[transition-state theory on optB88-vdW//r²SCAN+rVV10 (no better than guessing on published processes)] bare Ru(0001) surface relative to amorphous HfO2 with 6.7 OH nm⁻², initial uptake of tetrakis(tert-butoxo)hafnium after the inhibitor bis(dimethylamino)dimethylsilane (100 Pa; a full layer wherever it stays), precursor at 10 Pa (remark: r2SCAN+rVV10 missed its lab check on sticking probabilities; first steps on ideal surfaces, not a film's selectivity; one patch of a glass that a learned potential made; the limits are for a further step that takes 1 s or no time; this approach missed its lab check on selectivity; uptake on HfO2 is rough; uptake on Ru(0001) may be too high): log10 uptake-rate ratio, Ru(0001) over HfO2, at 150 °C (lower bound) = -19.1, upper limit of the log10 uptake-rate ratio Ru(0001)/HfO2 at 150 °C = -9.0